Formula & Space group & Case & Theory & Remark & Result \\
\hline
rhombohedral SnPb3S3Se & R3m & neutral Pb-on-Se antisite, 32 atoms per supercell & vdW-DF-cx & doubtful: the moment doesn't fit the electron count, so bands are partly filled on this k-mesh & computed HOMO-LUMO gap 0.000 eV \\
triclinic Sn4Si4CGe7 & P1 & Sb-on-Si substitution (site 4 of 4), sublattice concentration 1/8 & PBEsol & - & computed HOMO-LUMO gap 0.000 eV \\
La5Rh2Bi & Fmmm & - & r2SCAN & - & computed HOMO-LUMO gap 0.000 eV \\
trigonal GaIn3P3As & P3m1 & neutral P vacancy defect (next to 4 In), 32 atoms per supercell & r2SCAN & doubtful: the moment doesn't fit the electron count, so bands are partly filled on this k-mesh & computed HOMO-LUMO gap 0.000 eV \\
triclinic Al3Ga2In2Sb7 & P1 & neutral Sb-on-Al antisite (site 2 of 3), 28 atoms per supercell & HSE03 & - & computed HOMO-LUMO gap 0.147 eV \\
triclinic HPb2PF10 & P-1 & O-on-F substitution (site 3 of 5), 5% O-doped & DD-RSH-CAM & - & computed HOMO-LUMO gap 6.583 eV; total spin magnetic moment of the cell 1 Bohr magnetons; maximum spin magnetic moment on a single atom 0.806 Bohr magnetons \\
tetragonal GaInAg2Te4 & I-42m & neutral Ga-on-Ag antisite, 32 atoms per supercell & LDA & - & computed HOMO-LUMO gap 0.000 eV \\
orthorhombic ZnKRbGe & Amm2 & - & vdW-DF2 & - & computed HOMO-LUMO gap 0.184 eV \\
tetragonal SnGeO2 & P4/nmm & neutral interstitial Sn, 32 atoms per supercell & optB88-vdW & - & computed HOMO-LUMO gap 0.000 eV \\
β-MoSi2 & P6222 & Pb substituting for Si, 1 in 18 & PBEsol & - & computed HOMO-LUMO gap 0.000 eV \\
orthorhombic TiI2O7 & Cmc21 & neutral interstitial I, 40 atoms per supercell & HSE06 & doubtful: the cell's symmetry or starting geometry may have kept it from a lower structure & computed HOMO-LUMO gap 0.000 eV \\
PtS & P42/m & W substituting for Pt (site 3 of 3), 1 in 16 & SCAN+rVV10 & - & computed HOMO-LUMO gap 0.000 eV \\
In2Ga2AsSb3 & Amm2 & - & PBEsol & - & computed HOMO-LUMO gap 0.000 eV \\
Mn2Cr3GaS8 & R-3m & Fe substituting for Mn, 1 in 4 & WC & - & computed HOMO-LUMO gap 0.000 eV \\
monoclinic MnTiO4 & P21/c & S-on-O substitution (next to 1 Mn and 2 Ti), sublattice concentration 1/24 & r2SCAN+rVV10 & - & computed HOMO-LUMO gap 0.385 eV \\
orthorhombic AgLaSrS2Te & Cmcm & Bi-on-Te substitution, 16.7% Bi-doped & r2SCAN+rVV10 & - & computed HOMO-LUMO gap 0.000 eV \\